gaseous SiH3, name: silyl radical by binary-encounter-Bethe (BEB) theory on G0W0 levels//ωB97X-D3(BJ) (remark: not checked against measurements) => 70 eV total electron ionisation (EI) cross-section 4.94 Å², 100 eV total electron ionisation (EI) cross-section 4.51 Å², 200 eV total electron ionisation (EI) cross-section 3.26 Å², 500 eV total electron ionisation (EI) cross-section 1.78 Å², 1000 eV total electron ionisation (EI) cross-section 1.05 Å²
gaseous AgCl(C2H4), name: chloro(ethylene)silver by binary-encounter-Bethe (BEB) theory on G0W0 levels//ωB97X-D3(BJ) (remark: not checked against measurements) => 70 eV total electron ionisation (EI) cross-section 14.8 Å², 100 eV total electron ionisation (EI) cross-section 14.5 Å², 200 eV total electron ionisation (EI) cross-section 11.7 Å², 500 eV total electron ionisation (EI) cross-section 6.99 Å², 1000 eV total electron ionisation (EI) cross-section 4.27 Å²
gaseous SbCl3(PMe3), name: trichloro(trimethylphosphine)antimony by binary-encounter-Bethe (BEB) theory on G0W0 levels//ωB97X-D3(BJ) (remark: not checked against measurements) => 70 eV total electron ionisation (EI) cross-section 28.8 Å², 100 eV total electron ionisation (EI) cross-section 27.2 Å², 200 eV total electron ionisation (EI) cross-section 20.6 Å², 500 eV total electron ionisation (EI) cross-section 11.7 Å², 1000 eV total electron ionisation (EI) cross-section 6.95 Å²